rev-vdW-DF2//r2SCAN+rVV10 gives the reaction O-AlEt2* + H → O-AlEt(CH2CH2)* + H2 (hydrogen abstraction by a radical; following O-H* + AlEt3 → O-AlEt2* + C2H6; the grafted Al is bonded to one O and one OH of the surface) on α-cristobalite SiO2(101) slab with 4.9 single Si–OH groups per square nanometer of surface (1.63 nm² cell) (remark: not checked against measurements) an activation energy E_a measured from the adsorbed state of -0.01 eV, a transition state energy E_TS referenced to the non-interacting reactants of -0.04 eV, an activation barrier for the reverse reaction, starting from the adsorbed products of 0.45 eV and an overall ΔE‡ including the desorption step (greatest rise from any state to any that follows it) of 0.05 eV.
r2SCAN+rVV10 gives the reaction O-H* + HfCl4 → O-HfCl3* + HCl (first ligand exchange) on Si(100)-(2×1), with one OH and one H on each dimer, and every OH on the same side of the row (1.18 nm² cell) (remark: this method missed its lab check on barriers) an E_a from the adsorbed state of 0.72 eV, a relative energy of the transition state (zero = separated reactants) of -0.51 eV, an E_a,rev (from adsorbed products) of 0.25 eV and an E_a,overall incl. desorption (largest energy increase from any state to a later one) of 0.76 eV.